First-principles data

* YCo2Ge2 (Cmme), Pd substituting for Co (5-fold site), 1 in 12: DFT (PBEsol) density of states within about 0.4 eV of the Fermi level 0.716 states/eV per atom
* hexagonal YPt$_{2}$Ge (No. 194), substitutional Pd on the Pt site, 1/16 substitution: HSE06 hybrid DFT density of states within about 0.4 eV of the Fermi level 0.286 states/eV per atom
* trigonal HfMoSi (No. 157), substitutional Nb on the Mo site, 1/9 substitution: r2SCAN meta-GGA density of states within about 0.4 eV of the Fermi level 0.818 states/eV per atom
* Au8Cu4Bi (C2/m): DFT-LDA density of states within about 0.4 eV of the Fermi level 0.359 states/eV per atom
* orthorhombic La$_{2}$ScIr$_{4}$Ga$_{3}$ (No. 21), substitutional Ag on the Ir site (site 3 of 3), 1/12 substitution: r2SCAN meta-GGA density of states within about 0.4 eV of the Fermi level 0.531 states/eV per atom
* tetragonal Mg$_{12}$InSn$_{3}$ (No. 123), neutral antisite Sn on the Mg sublattice (site 3 of 5), supercell size: 32 atoms: HSE06 hybrid DFT density of states within about 0.4 eV of the Fermi level 0.314 states/eV per atom
* rhombohedral Sr$_{4}$Pt$_{2}$Au (No. 166), substitutional Ga on the Pt site, 25% Ga-doped: DFT-LDA density of states within about 0.4 eV of the Fermi level 0.610 states/eV per atom
* ZrTiV2N4 (R3m), O substituting for N (site 4 of 8), 12.5% O: DFT-LDA density of states within about 0.4 eV of the Fermi level 0.633 states/eV per atom
* trigonal HfZr$_{2}$Co$_{3}$ (No. 164), substitutional vanadium on the Zr site (site 1 of 3), 1/12 substitution: r2SCAN+rVV10 density of states within about 0.4 eV of the Fermi level 0.499 states/eV per atom, spin polarisation near the Fermi level 58.91 %, net spin moment of the cell 18.92 μB, largest spin moment on one atom 1.823 μB
* hexagonal Sc$_{3}$InN$_{2}$ (No. 194): HSE06 hybrid DFT (remark: doubtful) density of states within about 0.4 eV of the Fermi level 0.278 states/eV per atom
* tetragonal TaCoAl$_{2}$ (No. 123), neutral missing Al atom, supercell size: 32 atoms: DFT (PBEsol) density of states within about 0.4 eV of the Fermi level 0.479 states/eV per atom
* orthorhombic CoNi$_{2}$Cu$_{3}$Al$_{6}$ (No. 65), substitutional Au on the Ni site, 1/4 substitution: HSE06 hybrid DFT density of states within about 0.4 eV of the Fermi level 0.157 states/eV per atom, spin polarisation near the Fermi level -9.62 %
* tetragonal TiVPt$_{6}$ (No. 123): r2SCAN meta-GGA density of states within about 0.4 eV of the Fermi level 0.647 states/eV per atom, spin polarisation near the Fermi level 45.11 %, largest spin moment on one atom 1.769 μB
* tetragonal V$_{4}$CrMn$_{3}$ (No. 123), substitutional Mo on the Cr site, 1/4 substitution: DFT (PBEsol) (remark: doubtful: the average over energy may be far from the value at the Fermi level itself, and can even change the other way) density of states within about 0.4 eV of the Fermi level 0.590 states/eV per atom
* VTc (Pm-3m), Cd substituting for Tc, 1 in 16: vdW-DF3-opt2 density of states within about 0.4 eV of the Fermi level 0.652 states/eV per atom
* tetragonal Y$_{4}$AsSe$_{3}$ (No. 139): r2SCAN meta-GGA density of states within about 0.4 eV of the Fermi level 0.408 states/eV per atom
* ZrTa2N4 (Cmcm), As substituting for N (next to 4 Ta), 6.25% As: r2SCAN+D3(BJ) (remark: doubtful: the cells may differ in a second way, such as a distortion that only some of them made, so their differences needn't come from the stated change) density of states within about 0.4 eV of the Fermi level 0.215 states/eV per atom
* tetragonal Ta$_{3}$Nb$_{2}$Au (No. 123), neutral antisite Nb on the Au sublattice, supercell size: 24 atoms: HSE06 hybrid DFT density of states within about 0.4 eV of the Fermi level 0.730 states/eV per atom
* tetragonal Sr$_{2}$RhAuN (No. 123), substitutional As on the N site, 1/6 substitution: r2SCAN+SOC density of states within about 0.4 eV of the Fermi level 0.377 states/eV per atom
* TiNb2Ru4Al (R-3m), neutral Ru vacancy (next to 3 Al, 4 Nb and 1 Ti), 32-atom cell: r2SCAN meta-GGA density of states within about 0.4 eV of the Fermi level 0.342 states/eV per atom
* cubic V$_{6}$PtIn (No. 200), substitutional Au on the Pt site, 1/4 substitution: HSEsol density of states within about 0.4 eV of the Fermi level 0.732 states/eV per atom
* monoclinic Ta$_{11}$TiAl$_{3}$C$_{9}$ (No. 8), widely separated impurity pair: DFT (PBEsol) density of states within about 0.4 eV of the Fermi level 0.275 states/eV per atom
* La2InBi5 (Cmmm), Ag substituting for In, 1 in 4: HSE06 hybrid DFT density of states within about 0.4 eV of the Fermi level 0.502 states/eV per atom
* tetragonal TaPd$_{6}$Bi (No. 123), neutral missing Pd atom (next to 8 Pd and 4 Ta), supercell size: 32 atoms: optB88-vdW density of states within about 0.4 eV of the Fermi level 0.552 states/eV per atom